ScNbO3 (P-1) was studied in DFT-r2SCAN, where its total magnetic moment per atom equals 0.00 μB per atom. BiGeS4 (P2/c) was studied in r2SCAN+rVV10, where its total magnetic moment per atom equals 0.00 μB per atom. Within r2SCAN+U, Mo4O11 (Pc) (remark: the magnetic order is undecided) is found to have a total magnetic moment per atom of 0.13 μB per atom. Within DFT-r2SCAN, SrTi2H6 (P-1) (remark: the magnetic order is undecided) is found to have a total magnetic moment per atom of 0.01 μB per atom. Within DFT-PBEsol, Ru2WGa (Fm-3m) is found to have a total magnetic moment per atom of 0.00 μB per atom. Ru2Cu4Si (C2/m) was studied in DFT-r2SCAN, where its total magnetic moment per atom equals 0.00 μB per atom. Within DFT-r2SCAN, Ti2GeWN6 (P2_1/c) is found to have a total magnetic moment per atom of 0.00 μB per atom. Within r2SCAN+U, MgPdV2O6 (C2/m) (remark: the magnetic order is undecided) is found to have a total magnetic moment per atom of 0.03 μB per atom.